PBE+D3(BJ) run on PtTiSe2Te2 (P3m1), (0001) in-plane biaxial strain of +0.75% finished: out-of-plane strain ε⊥ for the (0001) orientation = -0.740 %
PBEsol run on AlTi4N3 MAX phase, (0001) in-plane biaxial strain of +1.6% finished: out-of-plane strain ε⊥ for the (0001) orientation = -0.863 %
PBEsol run on Zn2CaP2 (P-3m1), (0001) in-plane biaxial strain of +1% finished: out-of-plane strain ε⊥ for the (0001) orientation = -0.564 %
PBE run on α-NiS (P63/mmc), +2.4% biaxial strain in the (0001) plane finished: out-of-plane strain ε⊥ for the (0001) orientation = -2.001 %
PBEsol run on hexagonal gadolinium sesquioxide (P-3m1), (0001) in-plane biaxial strain of +1% finished: out-of-plane strain ε⊥ for the (0001) orientation = -1.176 %
PBEsol run on elemental ruthenium, (0001) in-plane biaxial strain of -1% finished: out-of-plane strain ε⊥ for the (0001) orientation = 0.541 %
PBE+D3(BJ) run on IrSe2 (P-3m1), +2.4% biaxial strain in the (0001) plane finished: out-of-plane strain ε⊥ for the (0001) orientation = -1.891 %
PBEsol run on Sc4Te2Se (R-3m), (0001) in-plane biaxial strain of -1% finished: out-of-plane strain ε⊥ for the (0001) orientation = 0.947 %